Simulation summary

[r2SCAN] ScPd6Zn in P4/mmm: wavelength of the dip in reflectivity = 670 nm, reflectance at the dip minimum = 50 %
[r2SCAN] YCuSi in I4_1md, #109: wavelength of the dip in reflectivity = 440 nm, reflectance at the dip minimum = 24 %
[r2SCAN] FrZn3F9 in P6/mmm, #191: wavelength of the dip in reflectivity = 720 nm, reflectance at the dip minimum = 34 %
[r2SCAN] PtIn4 in P4/mmm, #123: wavelength of the dip in reflectivity = 610 nm, reflectance at the dip minimum = 62 %
[r2SCAN] Yb2CdPb in Fm-3m, #225: wavelength of the dip in reflectivity = 540 nm, reflectance at the dip minimum = 54 %
[r2SCAN+rVV10] BaSrPdIn in R3m, #160: wavelength of the dip in reflectivity = 420 nm, reflectance at the dip minimum = 33 %
[r2SCAN] Sr2Pd7ZnP3 in I-4m2, #119: wavelength of the dip in reflectivity = 650 nm, reflectance at the dip minimum = 48 %
[r2SCAN+rVV10] CaZrBi2 in R-3m, #166: wavelength of the dip in reflectivity = 580 nm, reflectance at the dip minimum = 32 %
[r2SCAN] Sc6Pd5 in Cmmm, #65: wavelength of the dip in reflectivity = 450 nm, reflectance at the dip minimum = 23 %
[r2SCAN] BaSrSn4 in F-43m: wavelength of the dip in reflectivity = 410 nm, reflectance at the dip minimum = 50 %
[r2SCAN] CaYGa3 in Cmcm: wavelength of the dip in reflectivity = 470 nm, reflectance at the dip minimum = 38 %
[r2SCAN] PdCu2Zn6 in P-62m, #189: wavelength of the dip in reflectivity = 520 nm, reflectance at the dip minimum = 55 %
[r2SCAN] Hf2MoAl in Fm-3m, #225: wavelength of the dip in reflectivity = 520 nm, reflectance at the dip minimum = 45 %
[r2SCAN] YIr2GaSi in P4/nmm, #129: wavelength of the dip in reflectivity = 550 nm, reflectance at the dip minimum = 44 %
[r2SCAN] ZrRuGa5 in P4/mmm: wavelength of the dip in reflectivity = 520 nm, reflectance at the dip minimum = 44 %
[r2SCAN] YSc6Se8 in Fm-3m: wavelength of the dip in reflectivity = 590 nm, reflectance at the dip minimum = 4 %
[r2SCAN] Y2IrP in Amm2, #38: wavelength of the dip in reflectivity = 700 nm, reflectance at the dip minimum = 41 %
[r2SCAN] CaNiCuGa in R3m, #160: wavelength of the dip in reflectivity = 480 nm, reflectance at the dip minimum = 45 %
[r2SCAN+rVV10] HfTaTe4 in P2/m: wavelength of the dip in reflectivity = 540 nm, reflectance at the dip minimum = 25 %
[r2SCAN] monoclinic BaIrO3 in C2/m, #12: wavelength of the dip in reflectivity = 570 nm, reflectance at the dip minimum = 14 %
[r2SCAN] YPtAl6 in P4/mmm, #123: wavelength of the dip in reflectivity = 480 nm, reflectance at the dip minimum = 56 %
[r2SCAN] CeB2C in R-3m: wavelength of the dip in reflectivity = 620 nm, reflectance at the dip minimum = 45 %
[r2SCAN] Y3Pt3Al in Cmcm, #63: wavelength of the dip in reflectivity = 400 nm, reflectance at the dip minimum = 32 %
[r2SCAN+rVV10] La6PSe2S3 in C2/m: wavelength of the dip in reflectivity = 570 nm, reflectance at the dip minimum = 10 %